[r²SCAN] SrLa2Zn9 in R-3m: nearest neighbours (Zn–Zn) = 2.62 Å, nearest neighbours (Sr–Zn) = 3.22 Å, nearest neighbours (La–Zn) = 3.25 Å
[r²SCAN] TiMnCoPt in F4̄3m: nearest neighbours (Mn–Co) = 2.64 Å, nearest neighbours (Ti–Co) = 2.64 Å, nearest neighbours (Ti–Pt) = 2.64 Å
[r²SCAN] Ag₃(PO₄)₂ in P2₁/c: nearest neighbours (P–O) = 1.50 Å, nearest neighbours (Ag–O) = 2.14 Å
[r²SCAN] RbLu2CuSe3S in Cmcm: nearest neighbours (Cu–S) = 2.32 Å, nearest neighbours (Cu–Se) = 2.45 Å, nearest neighbours (Lu–S) = 2.67 Å, nearest neighbours (Lu–Se) = 2.76 Å, nearest neighbours (Rb–S) = 3.21 Å
[r²SCAN] BaScNpO6 in P-31c: nearest neighbours (Np–O) = 2.01 Å, nearest neighbours (Sc–O) = 2.11 Å, nearest neighbours (Ba–O) = 2.72 Å
[r²SCAN] Ti₆SnBi₂ in P6̄2m: nearest neighbours (Ti–Sn) = 2.65 Å, nearest neighbours (Ti–Bi) = 2.79 Å
[r2SCAN+rVV10] Ba₂Pd₃As₂ in P2₁/c: nearest neighbours (Pd–As) = 2.41 Å, nearest neighbours (Ba–Pd) = 3.11 Å
[r2SCAN+rVV10] C₂H₆MgO₆ in Pbca: nearest neighbours (H–O) = 0.97 Å, nearest neighbours (H–C) = 1.10 Å, nearest neighbours (C–O) = 1.26 Å, nearest neighbours (Mg–O) = 2.05 Å
[r2SCAN+rVV10] BaAgSeBr in R-3m: nearest neighbours (Ag–Se) = 2.73 Å, nearest neighbours (Ba–Br) = 3.16 Å
[r²SCAN] Ti5ZnIn4 in P4/mmm: nearest neighbours (Ti–Zn) = 2.77 Å, nearest neighbours (In–In) = 2.96 Å, nearest neighbours (Ti–Ti) = 2.96 Å
[r2SCAN+rVV10] K₄LaAc₃Se₈ in R3̄m: nearest neighbours (La–Se) = 3.05 Å, nearest neighbours (Ac–Se) = 3.11 Å, nearest neighbours (K–Se) = 3.34 Å
[r2SCAN+rVV10] IrF₃ in C2/m: nearest neighbours (Ir–F) = 2.02 Å
[r²SCAN] MgCr2Al10 in Cmcm: nearest neighbours (Cr–Al) = 2.57 Å, nearest neighbours (Al–Al) = 2.68 Å, nearest neighbours (Mg–Al) = 3.10 Å
[r2SCAN+U] Cs₂UCl₄F₂ in P1̄: nearest neighbours (U–F) = 2.09 Å, nearest neighbours (U–Cl) = 2.69 Å, nearest neighbours (Cs–F) = 3.11 Å
[r2SCAN+rVV10] Y₄As₂TeSe in P2/m: nearest neighbours (Y–As) = 2.82 Å, nearest neighbours (Y–Se) = 3.00 Å, nearest neighbours (Y–Te) = 3.06 Å
[r²SCAN] CaCuZn in Pnma: nearest neighbours (Cu–Zn) = 2.55 Å, nearest neighbours (Ca–Cu) = 3.00 Å
[r²SCAN] ZrCoRu₂C in P4/mmm: nearest neighbours (Co–C) = 1.93 Å, nearest neighbours (Ru–C) = 2.04 Å, nearest neighbours (Zr–Ru) = 2.81 Å
[r²SCAN] Sc₃Mg₁₃ in Amm2: nearest neighbours (Mg–Mg) = 3.03 Å, nearest neighbours (Sc–Mg) = 3.09 Å
[r2SCAN+U+rVV10] KAg2VCl6 in R3: nearest neighbours (V–Cl) = 2.40 Å, nearest neighbours (Ag–Cl) = 2.64 Å, nearest neighbours (K–Cl) = 2.96 Å
[r²SCAN] Pr₂NF₃ in C2/m: nearest neighbours (Pr–N) = 2.35 Å, nearest neighbours (Pr–F) = 2.41 Å
[r2SCAN+rVV10] SnO in Pca21: nearest neighbours (Sn–O) = 2.10 Å
[r2SCAN+rVV10] LaSnOTe₂ in P4/nmm: nearest neighbours (La–O) = 2.40 Å, nearest neighbours (Sn–Te) = 2.75 Å
[r²SCAN] Ca3LaTl4 in R-3m: nearest neighbours (Ca–Tl) = 3.32 Å, nearest neighbours (La–Tl) = 3.38 Å
[r2SCAN+rVV10] C28H18Br4CuF2N2O2 in C2: nearest neighbours (H–C) = 1.08 Å, nearest neighbours (C–O) = 1.29 Å, nearest neighbours (N–C) = 1.29 Å, nearest neighbours (C–F) = 1.35 Å, nearest neighbours (C–C) = 1.38 Å, nearest neighbours (C–Br) = 1.89 Å